crystal	space group	case	functional	lattice constant a [Å]	lattice constant b [Å]	lattice constant c [Å]	mean distance from the doped site to its 6 nearest neighbours [Å]	change in volume per atom [%]
BaTiO3	C2221	Li_Ti defect (site 1 of 2), 1 in every 6 substituted	PBEsol	5.711	9.881	14.08	2.100	1.667